Pt3In8Ga in Pm-3m, Ni-on-Pt substitution, sublattice concentration 1/6 by r2SCAN-L (remark: doubtful: it includes the strain energy of another functional's geometry) -> substitution energy 1.1 eV